First-principles data

Crystal; Space group; Case; Theory; Result
LuCuAl; P-62m; -; r2SCAN meta-GGA; formation energy -0.5 eV/atom
Bi2 Hf5 S13; C2/m; -; r2SCAN+rVV10; "ρ_calc 5.68 g cm⁻³; energy of cohesion 5.33 eV/atom"
Th3P4-type La₃S₄; -; no spin; DFT (PBE); "shear elastic modulus 27 GPa; Young's modulus 72 GPa"
F6 Li1 Rb1 Si1; F-43m; -; r2SCAN meta-GGA; net magnetization 0.0 μB/atom
Cd2 N9 O3 Re6; R3; -; r2SCAN meta-GGA; formation energy -0.3 eV/atom
C1 Ca1 Mn1; P4₂/mmc; -; DFT (PBE); formation energy 0.2 eV/atom
Co1 O6 Sr2 Ti1; Fm-3m; -; r2SCAN+U; theoretical bandgap 0.8 eV
Au1 Cs5 Sn4; I-4; -; r2SCAN meta-GGA; formation energy -0.4 eV/atom